Calculated properties

formula & system & theory & remark & result \\
\hline
w-GaN:Sc with Sc at 16.7% of cation sites, filling adjacent (0001) cation layers successively & Ga40Sc8N48 supercell, zero stress, monodomain & LDA & not checked against measurements & piezoelectric coefficient e33 0.88 C m⁻²; piezoelectric coefficient e31 -0.41 C m⁻²; piezoelectric coefficient e15 -0.36 C m⁻²; thin-film piezoelectric stress constant e31,f (clamped) -0.71 C m⁻² \\
Li-Si co-doped wurtzite GaN with 4.17% Li and 8.33% Si on the cation sites & cell and ions relaxed to zero stress, one Ga42Si4Li2N48 SQS cell, single ferroelectric domain & r²SCAN & not checked against measurements & piezoelectric coefficient e33 0.74 C m⁻²; piezoelectric coefficient e31 -0.39 C m⁻²; piezoelectric coefficient e15 -0.27 C m⁻²; thin-film piezoelectric stress constant e31,f (clamped) -0.56 C m⁻² \\
polar Pca2₁ orthorhombic ZrO2 & (101) thin film under +1% epitaxial strain, equal biaxial, single-domain, Cartesian 1 along the longest lattice vector, 3 along +P with fluorite as the zero of polarization & PBEsol & not checked against measurements & piezoelectric coefficient e33 -1.50 C m⁻²; piezoelectric coefficient e31 -1.81 C m⁻²; piezoelectric coefficient e32 -1.73 C m⁻²; piezoelectric coefficient e15 -0.29 C m⁻²; piezoelectric coefficient e24 0.81 C m⁻² \\
polar orthorhombic (Pca21) HfO2 with Y on 3.12% of the cation sites and Ta on 3.12% of the cation sites & stress-free, one quasi-random Hf30YTaO64 cell, single domain, axis 1 the long one and 3 along the polarization as counted from fluorite & LDA & not checked against measurements & piezoelectric coefficient e33 -1.49 C m⁻²; piezoelectric coefficient e31 -1.32 C m⁻²; piezoelectric coefficient e32 -1.36 C m⁻²; piezoelectric coefficient e15 -0.16 C m⁻²; piezoelectric coefficient e24 0.72 C m⁻² \\